First-principles data

Within HSE06, IrCdNaH₆ (space group No. 216) (under 7.5 GPa) is found to have a calculated band gap of 4.43 eV.

Within PBEsol, ZrZnAl2 (space group P4/mmm) (on the lattice of ZrAuAl2) is found to have a lowest optical phonon at the zone centre (negative if imaginary) of 135.2 cm⁻¹.